Computed values

[LAK with a full core hole on r²SCAN geometries] amorphous In-Ga-Zn oxide (In:Ga:Zn = 5:1:3), O atom (neighbours Zn at 1.98 Å (which has 6 O), In at 2.07 Å (6 O), In at 2.11 Å (6 O)), defect-free, quenched sample 1, 1 eV broadening, energy scale calibrated to ZnO's measured peak (remark: not checked against measurements; a learned potential made the glass): σ_peak (O K-edge absorption, 1st of 4 peaks) = 0.89 Mb, cross section at the 2nd of 4 maxima in the O K-edge NEXAFS = 0.64 Mb, oxygen K-edge X-ray absorption cross section at peak 3 of 4 = 0.64 Mb, O K-edge NEXAFS peak height (absolute cross section, 4th of 4 peaks) = 0.54 Mb
[r²SCAN on r²SCAN+rVV10 geometries] a free-standing (001) film of 12 cation layers cut from polar orthorhombic (Pca21) ZrO2, polar axis c, with 1 × (OH⁻ added on the positive face and H⁺ added on the negative face) per 27 Å² cell (remark: not checked against measurements; sensitive to the arrangement of H): vacuum level difference between the polar faces (positive minus negative) = 0.35 eV
[r²SCAN+rVV10] In,Nb:Hf0.5Zr0.5O2, orthorhombic Pbcn, 12.5% In + 12.5% Nb on cation sites, unstressed, disorder represented by a single Hf12Zr12In4Nb4O64 quasirandom cell (remark: not checked against measurements): total energy difference with respect to the polar Pca2_1 polymorph = 44.3 meV per formula unit
[HSE06 on r²SCAN geometries] InGaZnO4 (amorphous), Ga atom (bonded to 4 O; 3.85 Å from the defect) at an O vacancy holding one H (charge +1; as H on metal; the missing O was bonded to 3 In and 1 Zn; nearest metals In at 2.1 Å, In at 2.3 Å, In at 2.4 Å, Zn at 2.4 Å and Zn at 3.0 Å) (remark: such values missed their lab check; a learned potential made the glass): ⁷¹Ga quadrupole coupling constant (C_Q) = -12.6 MHz
[ωB97M-V//r²SCAN+rVV10] MgF2(110), reaction Mg(HCOO)2* → Mg vacancy + Mg(HCOO)2(g) at a top Mg atom (originally bonded to 5 F), 1.58 nm² cell (remark: not checked against measurements; a state may be metastable): energy change on desorption of the etch product = 5.37 eV
[r²SCAN+rVV10] low-k organosilicate glass (SiCOH) with a 2:3 CH3:Si ratio (Si27C18O45H54 supercell), reaction Si-O + H2S → Si-SH + H-O of one molecule with one Si-O bond, attack at the Si of one SiO3C1 unit, 1.63 Å bond taken as typical, leaving O shared by 2 Si with a bridging angle of 148° (remark: this method missed its lab check on reaction energies; the glass is a bond-switching model): Gibbs free energy of reaction at 25 °C with each gas at 1 bar = 1.31 eV, Gibbs free energy of reaction at 400 °C with each gas at 1 bar = 1.91 eV, Gibbs free energy of reaction at 900 °C with each gas at 1 bar = 2.66 eV
[HSE] cubic GaP, Ga interstitial (Ga_i), charge state +2, total spin 1/2, approximate point group Td (-43m): spin population summed over all Ga atoms = 0.62 electrons, spin population summed over all P atoms = 0.38 electrons
[HSE] ZrPtSi (space group Pnma), r2SCAN structure, axes b < a < c (remark: its Fermi surface is small, so slight doping could change this greatly): ballistic conductance per unit area across the (111) plane = 0.0544 ×10¹⁵ S/m²
[r²SCAN+rVV10] (-111)-oriented monoclinic HfO2 after surface hydroxylation (2.3 × 10¹⁴ terminal and 2.3 × 10¹⁴ bridging OH groups/cm²), C atom (bonded to 3 H and S) of intact adsorbed MeSO3H, coverage 0.76 × 10¹⁴ cm⁻² (remark: at best metastable, as a reacted form is lower): length of the C–H bond = 1.09 Å, length of the C–S bond = 1.75 Å, height along the surface normal, measured from the adsorbate-free slab's topmost heavy atom = 2.8 Å
[LAK on r²SCAN geometries] amorphous GaZnO_x (Ga/Zn = 1/2), Zn atom (neighbours O at 1.97, 1.98, 2.01, 2.15 and 2.36 Å; nearest metal Zn at 2.76 Å; 4.82 Å from the defect) at interstitial H (charge 0; as a hydroxyl; nearest metals Ga at 2.4 Å, Zn at 2.5 Å, Ga at 2.6 Å, Zn at 2.7 Å and Zn at 2.8 Å) (remark: not checked against measurements; a learned potential made the glass; the isotropic part lacks core polarization; this form is never the stable one in HSE06): contact hyperfine coupling to the Zn-67 nucleus = 13.5 MHz, ⁶⁷Zn hyperfine principal value (smallest in magnitude) = 12.8 MHz, ⁶⁷Zn HFC tensor principal value of intermediate magnitude = 13.1 MHz, principal ⁶⁷Zn HFCC (largest in magnitude) = 14.6 MHz
[r²SCAN+rVV10] Ta,N-codoped monoclinic HfO2 (P21/c) with Ta on 3.12% of cation sites and N on 1.56% of anion sites, unstressed, disorder represented by a single Hf31TaO63N quasirandom cell: β = 99.3 degrees, cell volume divided by the number of cation sites = 34.20 Å^3
[GGA-PBEsol] wurtzite AlN with Lu on 33.3% of the cation sites, (0001) film at -3% biaxial strain, one quasi-random Al32Lu16N48 cell, uniform polarization reversal through the layered hexagonal structure (remark: the same calculation in r2SCAN+rVV10 missed its lab check; real films switch at far lower fields): intrinsic coercive field from the maximum slope of the switching path, forward = 38.9 MV/cm, intrinsic Ec from the steepest slope of the path (backward) = 40.0 MV/cm